Computed values

PBEsol+U gives LaCuOTe in P4/nmm an average electron effective mass of 0.44 m_e.

DFT (PBEsol) gives CdMg5S5Se in P3m1 an average electron effective mass of 0.25 m_e.

r2SCAN meta-GGA predicts that MgCd3Zn2S6 in P3m1 (-3% isotropic strain within the (11-20) plane) has an average electron effective mass of 0.20 m_e.

MGGAC predicts that ScInS2 in P63/mmc has an average electron effective mass of 0.42 m_e.

r²SCAN+D3(BJ) gives 2H-CuAlO2 in P63/mmc (+2.4% uniaxial strain along [11-20], other dimensions held) an average electron effective mass of 0.70 m_e.

DFT (PBEsol) predicts that MgInF5 in C2/c has an average electron effective mass of 0.55 m_e.

DFT (PBEsol) gives KLiWO4 in I-4 an average electron effective mass of 0.80 m_e.

HLE17 gives NaSrSbCl6 in P312 (with the lattice vectors of NaCaSbCl6) (remark: doubtful) an average electron effective mass of 2.42 m_e.

DFT (PBEsol) predicts that Cd2Zn2S3Se in P3m1 has an average electron effective mass of 0.12 m_e.

DFT (PBEsol) gives PbZnSSe in P63mc an average electron effective mass of 0.40 m_e.

r2SCAN meta-GGA predicts that Pb2GeTe3 in Immm has an average electron effective mass of 0.13 m_e.

DFT (PBEsol) predicts that RbNaZnS2 in C2/c has an average electron effective mass of 0.26 m_e.

DFT-LDA predicts that C6Cl4Te6Ru2 in C2/m (at 2 GPa) (remark: doubtful) has an average electron effective mass of 0.56 m_e.

rev-vdW-DF2 predicts that C6H5NO3 in P21/m (at 2 GPa) has an average electron effective mass of 1.93 m_e.

r2SCAN meta-GGA gives SrAg2GeS3Se in P2 an average electron effective mass of 0.27 m_e.

r2SCAN meta-GGA gives Zn3CdGa2N2O4 in P1 (uniaxial [100] strain of -1.5%) an average electron effective mass of 0.16 m_e.

SOGGA gives CdZn3Se3Te in R3m an average electron effective mass of 0.07 m_e.

HSE12 gives 1T-HfS2 in P-3m1 (-2% uniaxial strain along [0001]) an average electron effective mass of 0.59 m_e.

vdW-DF2 gives MgCd2Cl6 in C2/m an average electron effective mass of 0.39 m_e.

DFT (PBEsol) gives BaLaNO in Pca21 an average electron effective mass of 0.42 m_e.

r²SCAN+rVV10 predicts that C4Cl6Ge2O4Ru in P21/c (at 3 GPa) has an average electron effective mass of 6.89 m_e.

HSE06+D3 gives CBr3F3Ge in C2/m an average electron effective mass of 1.79 m_e.

DFT-LDA predicts that GaAlP2 in P-4m2 (at 2 GPa) has an average electron effective mass of 0.39 m_e.

HSE06+D3(BJ) gives C6H8F4Hg2N2 in P-1 an average electron effective mass of 1.15 m_e.

r²SCAN+rVV10 gives C6H4ClNO2 in P-1 (at 4.5 GPa) an average electron effective mass of 1.07 m_e.

MVS gives RbPbBi in P63mc an average electron effective mass of 0.23 m_e.

r²SCAN+rVV10 predicts that MgLa2ZrO6 in R-3 (under biaxial strain of +1.5% in the (0001) plane, other dimensions fixed) has an average electron effective mass of 2.10 m_e.

DFT (PBEsol) predicts that Mg2PN3 in Cmc21 (-2.4% isotropic strain within the (100) plane) has an average electron effective mass of 0.41 m_e.

mBJ gives CuAlF4 in P-43m (at 4 GPa) an average electron effective mass of 0.64 m_e.

r2SCAN meta-GGA predicts that AlB6Sb7 in R3 has an average electron effective mass of 0.31 m_e.

r2SCAN meta-GGA gives CH4N2Se in Pmc21 (under +1.8% shear between [100] and [001]) an average electron effective mass of 1.90 m_e.

DFT (PBEsol) predicts that ilmenite-type ZnSnO3 (at 10 GPa) has an average electron effective mass of 0.21 m_e.